Calculated properties

Within DFT (r2SCAN), YGaN2 [Pna21] is found to have a bulk modulus B0 of 145 GPa.
Within r²SCAN+rVV10, ZrCoGa5 [P4/mmm] is found to have a bulk modulus B0 of 124 GPa.
LiScSiO4 [Pnma] was studied in DFT (r2SCAN), where its bulk modulus B0 equals 113 GPa. When it is measured, the bulk modulus is 118 GPa (olivine, single crystal, 300 K, isothermal, K' fixed at 4, high-pressure X-ray diffraction).
Within DFT (r2SCAN), In2La [Imma] is found to have a bulk modulus B0 of 57 GPa.
ReCr7N16 [P-6m2] was studied in DFT (r2SCAN), where its bulk modulus B0 equals 300 GPa.
Within DFT (r2SCAN), NiY2Ge [Amm2] is found to have a bulk modulus B0 of 82 GPa.
Within r²SCAN+rVV10, Al16Ru7Zr6 [Fm-3m] is found to have a bulk modulus B0 of 160 GPa.
Within DFT (r2SCAN), Ni7Tc3 [C2/m] is found to have a bulk modulus B0 of 231 GPa.
Within DFT (r2SCAN), ScCoCa3O6 [R-3c] is found to have a bulk modulus B0 of 143 GPa.
Within DFT (r2SCAN), MgBaSi [P4/nmm] is found to have a bulk modulus B0 of 36 GPa.
GaIrHf [P-62m] was studied in DFT (r2SCAN), where its bulk modulus B0 equals 188 GPa.
Within DFT (r2SCAN), Al2Zr9Sc [P4/mmm] is found to have a bulk modulus B0 of 94 GPa.
Within DFT (r2SCAN), Rh4Hf3Li [P4/mmm] is found to have a bulk modulus B0 of 158 GPa.
Within r²SCAN+rVV10, Ca2TlCl5 [Cmcm] is found to have a bulk modulus B0 of 22 GPa.
Within DFT (r2SCAN), ThCu2Ge2 [C2/m] is found to have a bulk modulus B0 of 122 GPa.
Within r²SCAN+rVV10, AlScN2 [Pmc2_1] is found to have a bulk modulus B0 of 153 GPa.
Within r²SCAN+rVV10, AlMn6Ge [C2/m] is found to have a bulk modulus B0 of 124 GPa.
Within DFT (r2SCAN), vanadium tetraphosphide [C2/c] is found to have a bulk modulus B0 of 83 GPa.
BaAg2O2 [I41/amd] was studied in DFT (r2SCAN), where its bulk modulus B0 equals 67 GPa.
CuC6O4N6H4 [C2/m] was studied in r²SCAN+rVV10, where its bulk modulus B0 equals 21 GPa.
CuPr2BaO5 [P4/mbm] was studied in r²SCAN+rVV10, where its bulk modulus B0 equals 135 GPa.
Within DFT (r2SCAN), Li2V2Si5O13 [P-1] is found to have a bulk modulus B0 of 87 GPa.
Within DFT (r2SCAN), PdZr3 [Cmcm] is found to have a bulk modulus B0 of 108 GPa.
Within DFT (LDA), Zr3Y5N8 [R-3m] is found to have a bulk modulus B0 of 221 GPa.
NbHf2C3 [P-3m1] was studied in DFT (r2SCAN), where its bulk modulus B0 equals 269 GPa.
InAsSe [C2/m] was studied in r²SCAN+rVV10, where its bulk modulus B0 equals 31 GPa.
Within DFT (r2SCAN), Ni7Si3 [C2/m] is found to have a bulk modulus B0 of 217 GPa.
Within r²SCAN+rVV10, Y8C3O2 [C2/m] is found to have a bulk modulus B0 of 88 GPa.
Within r²SCAN+U, Ca3Fe2Si4O14 [C2/c] is found to have a bulk modulus B0 of 103 GPa.
aluminum vanadate [C2/m] was studied in r²SCAN+U, where its bulk modulus B0 equals 177 GPa.
Within r²SCAN+rVV10, TiSc [P-6m2] is found to have a bulk modulus B0 of 73 GPa.
Within DFT (r2SCAN), HfIn7Sc8F48 [R-3] is found to have a bulk modulus B0 of 12 GPa.